Calculated properties

compound	space group	functional	enthalpy of formation [eV/atom]
Na3O4F	I4/mmm	r2SCAN meta-GGA	-1.25